r2SCAN on r2SCAN+rVV10 geometries gives a C atom (in C4H10Al; bonded to 3 H and C; one of 2 alike) of reacted AlEt3 (split into C4H10AlCl (with Cl from the slab, with no bond to the surface) and C2H5 (on Si)) on Si(100)-(2×1) with the dangling bond of every dimer atom saturated by one Cl (coverage 0.85 × 10¹⁴ cm⁻²) (remark: other products may be lower) a ground-state partial charge on C from Bader analysis of -0.01 e, a Bader charge of C with the core hole (hole charge included) of -1.11 e and an adsorbate's uptake of Bader electrons in response to core ionisation (overstates the charge transfer) of 0.10.

r2SCAN on r2SCAN+rVV10 geometries gives a C atom (in a molecule with no bond to the surface; bonded to 3 H and O; one of 3 alike) of intact adsorbed SiPh(OMe)3 on a-SiO2 (4.1 Si-CH3/nm²) (coverage 0.69 × 10¹⁴ cm⁻²) (remark: one small patch, and a learned potential made the glass) a ground-state partial charge on C from Bader analysis of 0.54 e, a Bader charge of C with the core hole (hole charge included) of -0.56 e, an adsorbate's uptake of Bader electrons in response to core ionisation (overstates the charge transfer) of 0.04 and a spread of initial-state C 1s binding-energy shifts over like sites (maximum minus minimum) of 0.28 eV.

r2SCAN on r2SCAN+rVV10 geometries gives a C atom (bonded to H, N and C, and to Rh of the surface; one of 2 alike) of intact adsorbed pyridine on uncovered (111) face of rhodium (coverage 1.01 × 10¹⁴ cm⁻²) a ground-state partial charge on C from Bader analysis of 0.36 e, a Bader charge of C with the core hole (hole charge included) of -0.77 e and an adsorbate's uptake of Bader electrons in response to core ionisation (overstates the charge transfer) of 0.85.

r2SCAN on r2SCAN+rVV10 geometries gives a C atom (bonded to 3 H and C; 0.5 Å above the adsorbate-free surface's top heavy atom; one of 3 alike) of intact adsorbed Si(OEt)4 on clean amorphous InGaZnO4 (coverage 0.86 × 10¹⁴ cm⁻²) (remark: one small patch, and a learned potential made the glass; at best metastable, as a reacted form is lower) a ground-state partial charge on C from Bader analysis of 0.04 e, a Bader charge of C with the core hole (hole charge included) of -1.11 e, an adsorbate's uptake of Bader electrons in response to core ionisation (overstates the charge transfer) of 0.11 and a spread of initial-state C 1s binding-energy shifts over like sites (maximum minus minimum) of 0.22 eV.